First-principles data

bond-breaking attack of water aided by ethylenediamine on the Si–Si bond of the Si model cluster Si(SiH<sub>3</sub>)<sub>2</sub>(OH)-SiH<sub>3</sub> in aqueous solution, 3 additional explicit H₂O, etchant at 1 mol L⁻¹, associative reaction path / ωB97M-V/SMD//B3LYP-D4 (remark: this method missed its lab check) / ΔG(separated reactants → reactant complex) at 25 °C 5.5 kJ mol⁻¹ / activation free energy ΔG‡ from the isolated reactants to TS1 at 25 °C (H transfer with formation of the Si-O bond) 40.5 kJ mol⁻¹ / Gibbs free energy at 25 °C of adduct intermediate Int1 referenced to the infinitely separated reactants 29.7 kJ mol⁻¹ / G<sub>TS2</sub> − ΣG(isolated reactants) at 25 °C (cleavage of the Si–Si bond and transfer of H) 44.7 kJ mol⁻¹ / ΔG(separated reactants → Int2) at 25 °C, with the bond cleaved and a new substituent on the central atom 22.5 kJ mol⁻¹ / TS3 free energy referenced to the free reactants (H transfer, 25 °C) 34.0 kJ mol⁻¹
quartz (SiO<sub>2</sub>) (space group P3<sub>2</sub>21), O<sub>i</sub>-H<sub>i</sub> pair, charge 0, spin 1/2, about C1 symmetry, nucleus: Si with 4 O at 1.60 to 1.64 Å, 2.68 Å from the atom with the most spin / PBEsol on HSE06 geometries (remark: the isotropic part lacks core polarization) / ²⁹Si Fermi contact term 4.26 MHz / silicon-29 dipolar hyperfine coupling constant (A∥ − A<sub>iso</sub>)/2 -1.01 MHz